Simulation summary

| Formula | Case | Theory | Remark | Initial-state N 1s core-level binding-energy shift relative to the perfect crystal, averaged over 3 atoms 1.7 Å from the defect center [eV] | Initial-state ΔBE(N 1s) vs. defect-free crystal (single atom at r = 2.8 Å from defect center) [eV] | Initial-state Si 2p core-level binding-energy shift relative to the perfect crystal, averaged over 4 atoms 2.8 Å from the defect center [eV] | Initial-state ΔBE(N 1s) vs. defect-free crystal (single atom at r = 3.1 Å from defect center) [eV] | Initial-state Si 2p core-level binding-energy shift relative to the perfect crystal, averaged over 2 atoms 3.1 Å from the defect center [eV] | Initial-state Si 2p core-level binding-energy shift relative to the perfect crystal, averaged over 2 atoms 3.6 Å from the defect center [eV] |
|---|---|---|---|---|---|---|---|---|---|
| beta-silicon nitride | P-on-Si substitution neighboring an interstitial O atom, q = -1 | r²SCAN | such values missed their lab check | 0.14 | -0.48 | -0.24 | -2.75 | -0.10 | -0.33 |